First-principles data

- CH$_{2}$C(O)NC* dissociation into CH$_{2}$CO* and CN* on Ni(111): harmonic transition-state theory on r2SCAN+rVV10//rev-vdW-DF2 (remark: the same calculation in rev-vdW-DF2 missed its lab check on barriers) log10(k$_{f}$/s⁻¹) at 200 °C 7.5, log10(k$_{f}$/s⁻¹) at 300 °C 8.7, log10(k$_{f}$/s⁻¹) at 400 °C 9.5, log10 of the reverse rate coefficient in s⁻¹ per surface site at 300 °C, for unit coverages of the reacting species 5.2
- [WOF$_{5}$]− in water, singlet with an octahedral ligand arrangement: B3LYP-D4/C-PCM with 12 explicit outer waters average bond distance r(W–F) 1.925 Å, mean W–oxo bond distance 1.707 Å, hydrogen-bond number N$_{HB}$ (donor: solute, acceptor: outer waters) 0.00, no. of H-bonds accepted from outer H₂O 4
- bilayer of MoSSe (Se-Mo-S from the bottom) on MoSSe (S-Mo-Se from the bottom) in AbA CbC stacking, stacking sequence read from the bottom up, capital letters denote anions: LDA (remark: not checked against measurements) ΔE$_{tot}$ w.r.t. AbA BaB stacking 40.45 meV per unit cell, interlayer distance between facing atomic planes 3.293 Å, rigid-layer shear (C) mode frequency 10.0 cm⁻¹, out-of-plane rigid-layer mode frequency 26.7 cm⁻¹
- c-In$_{2}$O$_{3}$, erbium-for-indium substitution, In site with C2 symmetry, neutral charge state: r2SCAN Er–O distance to the 2 nearest O neighbors 2.18 Å, Er–O bond-stretching force constant (2 nearest O neighbours) 5.8 eV/Å², Er–O distance (3rd to 4th nearest O atoms) 2.23 Å, spring constant for stretching between erbium and the 3rd to 4th closest oxygen atoms 4.8 eV/Å², 5th to 6th shortest Er–O interatomic distance 2.29 Å, Er–O stretching force constant for the 5th to 6th nearest O atoms 3.2 eV/Å²